{"compound": "amorphous In-Ga-Zn oxide (In:Ga:Zn = 2:1:1)", "system": "In atom (bonded to 5 O; to 6 O without the defect; 3.25 Å from the defect) at interstitial H (charge -1; as H on metal; nearest metals In at 1.7 Å, In at 2.1 Å, Zn at 2.5 Å, In at 3.2 Å and In at 3.4 Å)", "method": "r2SCAN", "remark": "such values missed their lab check, which had only other elements; a learned potential made the glass; usually not the lowest form at this charge; includes a lasting rearrangement of the glass", "¹¹⁵In quadrupole coupling C_Q (eQV_zz/h) [MHz]": -110, "asymmetry parameter η of the electric field gradient tensor": 0.87}
{"compound": "amorphous In-Ga-Zn oxide (In:Ga:Zn = 2:1:2)", "system": "In atom (bonded to 4 O; 3.50 Å from the defect) at interstitial H (charge +1; as a hydroxyl; nearest metals Zn at 2.4 Å, Zn at 2.5 Å, In at 2.8 Å, Ga at 3.0 Å and In at 3.1 Å)", "method": "r2SCAN", "remark": "such values missed their lab check, which had only other elements; a learned potential made the glass", "¹¹⁵In quadrupole coupling C_Q (eQV_zz/h) [MHz]": -179, "asymmetry parameter η of the electric field gradient tensor": 0.47}
{"compound": "amorphous In2O3", "system": "In atom (bonded to 6 O; 3.81 Å from the defect) at an O vacancy holding one H (charge -1; as H on metal; the missing O was bonded to 3 In; nearest metals In at 2.1 Å, In at 2.4 Å, In at 2.5 Å, In at 3.2 Å and In at 3.6 Å)", "method": "HSE06 on r2SCAN geometries", "remark": "such values missed their lab check, which had only other elements; a learned potential made the glass; it may ionize in a larger cell; metals trap two of the electrons, and in HSE06 such forms are almost never as stable as charge +1; includes a lasting rearrangement of the glass; the sign means little, as η is near 1", "¹¹⁵In quadrupole coupling C_Q (eQV_zz/h) [MHz]": -68}
{"compound": "amorphous In-Ga oxide (In:Ga = 1:2)", "system": "In atom (bonded to 5 O at 2.10 to 2.20 Å), defect-free, quenched sample 1", "method": "r2SCAN", "remark": "such values missed their lab check, which had only other elements; a learned potential made the glass", "¹¹⁵In quadrupole coupling C_Q (eQV_zz/h) [MHz]": 148, "asymmetry parameter η of the electric field gradient tensor": 0.67}
{"compound": "amorphous In-Ga oxide (In:Ga = 3:1)", "system": "In atom (bonded to 6 O; 3.75 Å from the defect) at an O vacancy holding two H (charge 0; as two H on metals; the missing O was bonded to 2 In and 2 Ga; nearest metals Ga at 2.1 Å, In at 2.1 Å, Ga at 2.2 Å, In at 2.5 Å and Ga at 3.3 Å)", "method": "LAK on r2SCAN geometries", "remark": "such values missed their lab check, which had only other elements; a learned potential made the glass", "¹¹⁵In quadrupole coupling C_Q (eQV_zz/h) [MHz]": -246}
{"compound": "amorphous In-Ga-Zn oxide (In:Ga:Zn = 3:1:2)", "system": "In atom (bonded to 6 O at 2.07 to 2.41 Å), defect-free, quenched sample 4", "method": "LAK on r2SCAN geometries", "remark": "such values missed their lab check, which had only other elements; a learned potential made the glass", "¹¹⁵In quadrupole coupling C_Q (eQV_zz/h) [MHz]": 207}
{"compound": "amorphous InGaZnO4 of low density (5.53 g/cm³)", "system": "In atom (bonded to 6 O; 3.78 Å from the defect) at interstitial H (charge -1; as H on metal; nearest metals Ga at 1.6 Å, In at 2.5 Å, In at 2.5 Å, Zn at 2.6 Å and Ga at 2.6 Å)", "method": "HSE06 on r2SCAN geometries", "remark": "such values missed their lab check, which had only other elements; a learned potential made the glass; usually not the lowest form at this charge", "¹¹⁵In quadrupole coupling C_Q (eQV_zz/h) [MHz]": 218}
{"compound": "amorphous In-Zn-O with In:Zn = 1:3", "system": "In atom (with a share of the trapped electrons; neighbours O at 2.07, 2.12, 2.15 and 2.21 Å; nearest metal Zn at 2.84 Å; 2.03 Å from the defect) at an O vacancy (charge 0; the missing O was bonded to 2 In and 2 Zn; nearest metals Zn at 1.6 Å, In at 2.0 Å, Zn at 2.2 Å, In at 2.6 Å and Zn at 2.7 Å)", "method": "LAK on r2SCAN geometries", "remark": "such values missed their lab check, which had only other elements; a learned potential made the glass; it may ionize in a larger cell; the sign means little, as η is near 1", "¹¹⁵In quadrupole coupling C_Q (eQV_zz/h) [MHz]": 147, "asymmetry parameter η of the electric field gradient tensor": 0.94}
{"compound": "amorphous oxide with a metal composition of In:Ga:Zn = 1:1:2", "system": "In atom (with a share of the trapped electrons; neighbours O at 2.08, 2.31, 2.38 and 2.38 Å; nearest metal Zn at 2.53 Å; 2.63 Å from the defect) at an O vacancy (charge 0; the missing O was bonded to 2 In and 2 Zn; nearest metals Zn at 1.7 Å, In at 2.2 Å, In at 2.6 Å, Zn at 3.0 Å and Ga at 3.1 Å)", "method": "r2SCAN", "remark": "such values missed their lab check, which had only other elements; a learned potential made the glass", "¹¹⁵In quadrupole coupling C_Q (eQV_zz/h) [MHz]": -429, "asymmetry parameter η of the electric field gradient tensor": 0.26}
{"compound": "amorphous oxide with a metal composition of In:Ga:Zn = 3:1:1", "system": "In atom (bonded to 5 O; 3.98 Å from the defect) at an O vacancy holding two H (charge +2; as one H on metal and a hydroxyl; the missing O was bonded to 3 In; nearest metals In at 1.8 Å, In at 2.5 Å, In at 2.7 Å, Zn at 3.3 Å and In at 3.5 Å)", "method": "HSE06 on r2SCAN geometries", "remark": "such values missed their lab check, which had only other elements; a learned potential made the glass", "¹¹⁵In quadrupole coupling C_Q (eQV_zz/h) [MHz]": -238}
{"compound": "amorphous In-Ga-O with In:Ga = 1:1", "system": "In atom (bonded to 6 O; 3.16 Å from the defect) at interstitial H (charge +1; as a hydroxyl; nearest metals Ga at 2.4 Å, In at 2.6 Å, Ga at 2.9 Å, In at 3.0 Å and In at 3.2 Å)", "method": "r2SCAN", "remark": "such values missed their lab check, which had only other elements; a learned potential made the glass; the sign means little, as η is near 1", "¹¹⁵In quadrupole coupling C_Q (eQV_zz/h) [MHz]": 197, "asymmetry parameter η of the electric field gradient tensor": 0.90}
{"compound": "amorphous oxide with a metal composition of In:Ga:Zn = 10:1:1", "system": "In atom (bonded to 5 O; 3.62 Å from the defect) at an O vacancy holding one H (charge -1; as H on metal; the missing O was bonded to 3 In; nearest metals Ga at 1.6 Å, In at 2.1 Å, In at 2.1 Å, In at 2.2 Å and In at 3.9 Å)", "method": "LAK on r2SCAN geometries", "remark": "such values missed their lab check, which had only other elements; a learned potential made the glass; it may ionize in a larger cell; metals trap two of the electrons, and in HSE06 such forms are almost never as stable as charge +1", "¹¹⁵In quadrupole coupling C_Q (eQV_zz/h) [MHz]": 197}
{"compound": "amorphous oxide with a metal composition of In:Ga:Zn = 4:1:1", "system": "In atom (with a share of the trapped electrons; neighbours O at 2.09, 2.18, 2.19 and 2.43 Å; nearest metal Zn at 2.64 Å; 1.78 Å from the defect) at an O vacancy holding one H (charge -1; as H on metal; the missing O was bonded to 2 In, 1 Ga and 1 Zn; nearest metals Zn at 1.8 Å, In at 1.8 Å, Zn at 2.5 Å, In at 2.7 Å and In at 3.5 Å)", "method": "HSE06 on r2SCAN geometries", "remark": "such values missed their lab check, which had only other elements; a learned potential made the glass; it may ionize in a larger cell; metals trap two of the electrons, and in HSE06 such forms are almost never as stable as charge +1", "¹¹⁵In quadrupole coupling C_Q (eQV_zz/h) [MHz]": -274, "asymmetry parameter η of the electric field gradient tensor": 0.72}
{"compound": "amorphous In-Ga-Zn oxide (In:Ga:Zn = 4:2:3)", "system": "In atom (bonded to 6 O; 2.95 Å from the defect) at interstitial H (charge -1; as a hydroxyl; nearest metals Zn at 2.4 Å, In at 2.6 Å, In at 2.6 Å, In at 3.0 Å and In at 3.0 Å)", "method": "r2SCAN", "remark": "such values missed their lab check, which had only other elements; a learned potential made the glass; it may ionize in a larger cell; metals trap two of the electrons, and in HSE06 such forms are almost never as stable as charge +1; includes a lasting rearrangement of the glass; the sign means little, as η is near 1", "¹¹⁵In quadrupole coupling C_Q (eQV_zz/h) [MHz]": 64, "asymmetry parameter η of the electric field gradient tensor": 0.98}
{"compound": "amorphous oxide with a metal composition of In:Ga:Zn = 1:1:4", "system": "In atom (bonded to 5 O; 3.80 Å from the defect) at interstitial H (charge +1; as a hydroxyl; nearest metals Zn at 2.3 Å, Zn at 2.5 Å, Zn at 2.5 Å, In at 2.6 Å and Ga at 2.7 Å)", "method": "LAK on r2SCAN geometries", "remark": "such values missed their lab check, which had only other elements; a learned potential made the glass", "¹¹⁵In quadrupole coupling C_Q (eQV_zz/h) [MHz]": -266}
{"compound": "amorphous In-Ga-Zn oxide (In:Ga:Zn = 5:1:6)", "system": "In atom (bonded to 5 O; 2.16 Å from the defect) at an O vacancy holding one H (charge -1; as H on metal; the missing O was bonded to 3 In; nearest metals In at 1.9 Å, In at 2.2 Å, In at 2.4 Å, In at 2.5 Å and Ga at 3.6 Å)", "method": "LAK on r2SCAN geometries", "remark": "such values missed their lab check, which had only other elements; a learned potential made the glass; it may ionize in a larger cell; metals trap two of the electrons, and in HSE06 such forms are almost never as stable as charge +1; includes a lasting rearrangement of the glass", "¹¹⁵In quadrupole coupling C_Q (eQV_zz/h) [MHz]": -202}
{"compound": "amorphous oxide with a metal composition of In:Ga:Zn = 5:1:3", "system": "In atom (bonded to 6 O; 3.01 Å from the defect) at an O vacancy holding one H (charge +1; as H on metal; the missing O was bonded to 3 In and 1 Zn; nearest metals Zn at 1.6 Å, In at 2.1 Å, In at 2.6 Å, Zn at 3.0 Å and In at 3.0 Å)", "method": "LAK on r2SCAN geometries", "remark": "such values missed their lab check, which had only other elements; a learned potential made the glass", "¹¹⁵In quadrupole coupling C_Q (eQV_zz/h) [MHz]": 187}
{"compound": "amorphous In-Ga-Zn oxide (In:Ga:Zn = 2:2:1)", "system": "In atom (bonded to 5 O at 2.09 to 2.24 Å), defect-free, quenched sample 8", "method": "HSE06 on r2SCAN geometries", "remark": "such values missed their lab check, which had only other elements; a learned potential made the glass", "¹¹⁵In quadrupole coupling C_Q (eQV_zz/h) [MHz]": 203}
{"compound": "amorphous oxide with a metal composition of In:Ga:Zn = 1:2:1", "system": "In atom (bonded to 6 O; 3.59 Å from the defect) at interstitial H (charge -1; as a hydroxyl; nearest metals Ga at 2.5 Å, Ga at 2.6 Å, Ga at 2.6 Å, In at 2.7 Å and Ga at 3.4 Å)", "method": "LAK on r2SCAN geometries", "remark": "such values missed their lab check, which had only other elements; a learned potential made the glass; metals trap two of the electrons, and in HSE06 such forms are almost never as stable as charge +1; includes a lasting rearrangement of the glass", "¹¹⁵In quadrupole coupling C_Q (eQV_zz/h) [MHz]": 178}
{"compound": "amorphous In-Ga oxide (In:Ga = 2:1)", "system": "In atom (bonded to 6 O; to 5 O without the defect; 3.72 Å from the defect) at an O vacancy holding one H (charge +1; as H on metal; the missing O was bonded to 1 In and 2 Ga; nearest metals Ga at 2.1 Å, Ga at 2.5 Å, In at 3.1 Å, Ga at 3.2 Å and Ga at 3.6 Å)", "method": "LAK on r2SCAN geometries", "remark": "such values missed their lab check, which had only other elements; a learned potential made the glass", "¹¹⁵In quadrupole coupling C_Q (eQV_zz/h) [MHz]": -190}
{"compound": "amorphous In-Zn-O with In:Zn = 1:5", "system": "In atom (bonded to 5 O; to 6 O without the defect; 2.51 Å from the defect) (the higher in coupling of 2 such) at an O vacancy (charge +2; the missing O was bonded to 3 In and 2 Zn; nearest metals In at 2.5 Å, In at 2.5 Å, Zn at 2.5 Å, In at 2.6 Å and Zn at 2.7 Å)", "method": "r2SCAN", "remark": "such values missed their lab check, which had only other elements; a learned potential made the glass", "¹¹⁵In quadrupole coupling C_Q (eQV_zz/h) [MHz]": 181, "asymmetry parameter η of the electric field gradient tensor": 0.17}
{"compound": "amorphous oxide with a metal composition of In:Ga:Zn = 2:3:1", "system": "In atom (bonded to 6 O; 3.79 Å from the defect) at an O vacancy holding one H (charge +1; as H on metal; the missing O was bonded to 1 In and 2 Ga; nearest metals Ga at 1.8 Å, In at 2.2 Å, Ga at 2.9 Å, Ga at 3.4 Å and Ga at 3.6 Å)", "method": "r2SCAN", "remark": "such values missed their lab check, which had only other elements; a learned potential made the glass; includes a lasting rearrangement of the glass", "¹¹⁵In quadrupole coupling C_Q (eQV_zz/h) [MHz]": -222, "asymmetry parameter η of the electric field gradient tensor": 0.33}
{"compound": "amorphous In-Zn-O with In:Zn = 1:1", "system": "In atom (bonded to 5 O; 3.96 Å from the defect) at interstitial H (charge +1; as a hydroxyl; nearest metals In at 2.3 Å, Zn at 2.5 Å, In at 2.6 Å, In at 2.6 Å and In at 2.9 Å)", "method": "HSE06 on r2SCAN geometries", "remark": "such values missed their lab check, which had only other elements; a learned potential made the glass", "¹¹⁵In quadrupole coupling C_Q (eQV_zz/h) [MHz]": 185}